optB86b-vdW run on bilayer of H-MoSeTe (Te-Mo-Se from the bottom) on H-MoSeTe (Se-Mo-Te from the bottom) in AbA BaB stacking, sites labeled bottom to top, uppercase for anions and lowercase for cations (remark: not checked against measurements) finished: ω_shear (rigid layers) = 19.6 cm⁻¹, interlayer breathing mode frequency in the rigid-layer approximation = 27.6 cm⁻¹